Computed values

V4NiPd [Cmmm]; r²SCAN+rVV10; volume 12.8 Å³/atom
HfCu4Al3 [P4/mmm]; PBEsol; volume 13.8 Å³/atom
MgYAu2Cd2 [P-3m1], +1.5% biaxial strain in the (0001) plane; r²SCAN; volume 21.5 Å³/atom
In2SSc2 [#166], -1% uniaxial strain along [11-20]; r²SCAN; volume 22.5 Å³/atom